Calculated properties

1. BiAlB2O6 (C2): PBEsol calculated density 4.168 g/cm³, mean nearest-neighbor separation 1.481 Å, lattice constant a 7.321 Å, b-axis lattice constant 5.729 Å, c-axis length 6.981 Å, lattice parameter β (conventional cell) 105.8 °
2. Zr2TaS5Te (Cm): r2SCAN+D3(BJ) calculated density 5.170 g/cm³, mean nearest-neighbor separation 2.540 Å, lattice constant a 18.76 Å, b-axis lattice constant 3.588 Å, c-axis length 6.215 Å, lattice parameter β (conventional cell) 90.21 °
3. Cs₂Rh₂Se₃S (Cm): HSE06 calculated density 6.281 g/cm³, mean nearest-neighbor separation 2.713 Å, lattice constant a 15.40 Å, b-axis lattice constant 3.850 Å, c-axis length 6.670 Å, lattice parameter β (conventional cell) 98.15 °
4. LaCrCl₆ (Fm3̄m): HSE06 calculated density 2.504 g/cm³, mean nearest-neighbor separation 2.400 Å, lattice constant a 10.23 Å, average nearest-neighbor distance for chlorine atoms 2.348 Å
5. ScInGaAlAs₄ (Pm): r2SCAN calculated density 4.511 g/cm³, mean nearest-neighbor separation 2.512 Å, lattice constant a 7.290 Å, b-axis lattice constant 4.137 Å, c-axis length 7.294 Å, lattice parameter β (conventional cell) 111.5 °
6. W₂Si₃Ge (Amm2): r2SCAN calculated density 10.30 g/cm³, mean nearest-neighbor separation 2.600 Å, lattice constant a 4.211 Å, b-axis lattice constant 3.243 Å, c-axis length 12.39 Å, mean nearest-neighbour (NN) distance of silicon for a coordination number of 10 2.658 Å
7. BaSeAs₂O₈ (C2/m): r2SCAN calculated density 4.571 g/cm³, mean nearest-neighbor separation 1.808 Å, lattice constant a 8.213 Å, b-axis lattice constant 5.514 Å, c-axis length 7.961 Å, lattice parameter β (conventional cell) 95.16 °
8. Zr4Cu3AuIn4 (P-43m): r2SCAN calculated density 8.132 g/cm³, mean nearest-neighbor separation 2.705 Å, lattice constant a 6.278 Å, mean nearest-neighbour (NN) distance of gold for a coordination number of 8 2.774 Å, mean nearest-neighbour (NN) distance of copper for a coordination number of 8 2.700 Å
9. KTlInF₇ (Amm2): HSE06 calculated density 5.110 g/cm³, mean nearest-neighbor separation 2.223 Å, lattice constant a 4.234 Å, b-axis lattice constant 6.806 Å, c-axis length 11.08 Å, mean nearest-neighbour (NN) distance of thallium for a coordination number of 7 2.201 Å
10. La4FeRuRh2Ge8 (Cm): r2SCAN calculated density 7.703 g/cm³, mean nearest-neighbor separation 2.631 Å, lattice constant a 8.560 Å, b-axis lattice constant 8.442 Å, c-axis length 9.198 Å, lattice parameter β (conventional cell) 103.5 °
11. AgGa2AsSeS (C2221): PBEsol calculated density 5.292 g/cm³, mean nearest-neighbor separation 2.392 Å, lattice constant a 5.555 Å, b-axis lattice constant 17.67 Å, c-axis length 5.540 Å, mean nearest-neighbour (NN) distance of selenium for a coordination number of 4 2.540 Å
12. Y₅Sc₃P₈ (R3̄m): r2SCAN calculated density 4.008 g/cm³, mean nearest-neighbor separation 2.751 Å, lattice constant a 7.858 Å, c-axis length 19.23 Å, mean nearest-neighbour (NN) distance of phosphorus for a coordination number of 6 2.778 Å